Simulation summary

crystal  symmetry  case  theory  remark  result
PbZnO2  No. 99  isolated sheet, 3-layer-thick film  DFT-r2SCAN  doubtful  E_vac − E_CBM 3.48 eV
IrPtPd2Si4  No. 6  -  DFT-PBEsol  -  bulk modulus B0 194 GPa